First-principles data

[r2SCAN+rVV10 on rev-vdW-DF2 geometries] bare Cu(111) substrate, ordered monolayer of the carboxylic acid C3H6O2 (R-COOH → RCOO* + ½ H2, R = ethyl), 3.64 molecules per nm², 1 per cell (remark: not checked against measurements): reaction energy per molecule (from the uncoated surface and the gas, negative if favourable) = -0.91 eV, work function of the uncoated surface = 4.95 eV
[rev-vdW-DF2] CHCHC adsorbed on Si-terminated C54-TiSi2(111) (remark: this method missed its lab check): formation energy (against CH4(g) and H2(g)) = 3.59 eV
[r2SCAN+rVV10//rev-vdW-DF2] Si₃H₈* dissociation into SiH₃SiH₂* and SiH₃* on the Ni/Si-terminated NiSi(111) surface (remark: the same calculation in rev-vdW-DF2 missed its lab check): activation barrier from the adsorbed reactant = 0.39 eV, energy of the transition state relative to the gas-phase reactant = -0.25 eV
[r2SCAN + T-matrix and Boltzmann transport] beta-Ga₂O₃ (C2/m), La substitutional on Ga (LaGa), octahedral Ga site, neutral, 1e20 defects/cm³ (remark: this method missed its lab check; the longest shear waves are probably too slow): mean phonon-defect scattering rate from the mass change alone (1 THz) = 0.087 ns⁻¹
[ωB97X-D3(BJ)] gaseous AlH3(OMe2)⁻, doublet, in loosely held pieces, anion of: (dimethyl ether)trihydridoaluminium (remark: the ion is at best metastable): zero-point energy = 2.670 eV
[r²SCAN] wurtzite-type AlN with scandium on 41.7% of the cation sites, segregated to every second (0001) plane, stress-free, Al28Sc20N48 cell: longitudinal sound speed along c at open circuit = 8.71 km/s
[r2SCAN ΔSCF on r2SCAN+rVV10 geometries] adsorbate-free Ir(111), Cl atom (bonded to Zr) of intact adsorbed ZrCl4, coverage 0.98 per nm² (remark: not checked against measurements): core-level Cl 2p3/2 binding-energy shift (relative to Cl bonded to Zr in gaseous ZrCl4, after adding the adsorbate-free surface's work function) = -2.43 eV, initial-state part of the Cl 2p3/2 shift (relative to Cl bonded to Zr in gaseous ZrCl4, after adding the adsorbate-free surface's work function) = -0.53 eV, final-state (screening) part of the Cl 2p3/2 shift (relative to Cl bonded to Zr in gaseous ZrCl4, after adding the adsorbate-free surface's work function) = -1.90 eV
[RPBE] Co (Fm3̄m), Li substitutional (LiCo) (remark: this method missed its lab check): relaxation volume = 0.7 Å³, slope of the formation energy with tensile biaxial strain in the (111) plane = -13 meV/%, slope of the formation energy with tensile strain under uniaxial stress along [100] = -2 meV/%